First-principles data

V_O–H complex near the Ge(001)/Al2O3 interface, 0.4 Å into the amorphous Al2O3 from interface 1, the upper (001) face of Ge against Al2O3 by HSE (remark: one site in one model; its rebonding leaves an atom further out short of a bond; this method missed its lab check) → isotropic part of the 73Ge hyperfine tensor at the atom with the largest spin, charge state 0 -133.5 MHz
Ge dangling bond (backed by two Si and one Ge) with added NH2 near the interface of SiO2 on relaxed Si0.5Ge0.5(001), 0.9 Å into the Si0.5Ge0.5 from interface 1 by HSE (remark: one site in one model; the passivant also bonds to other atoms; its rebonding leaves an atom further out short of a bond; this method missed its lab check) → isotropic part of the 73Ge hyperfine tensor at the atom with the largest spin, charge state +1 -95.7 MHz